Within MS-B86bl, Sr2Pd4As3Pb (space group P-4m2) (-1.5% biaxial strain in the (110) plane) (remark: doubtful) is found to have a ΔE vs. the undeformed cell of 3.319 meV atom⁻¹.